Simulation summary

C10H14FeN4O12 (#2), P = 4 GPa by PBEsol+SOC => highest spin magnetic moment among all atomic sites 3.668 μB, maximum absolute m_orb over all atomic sites 0.093 μB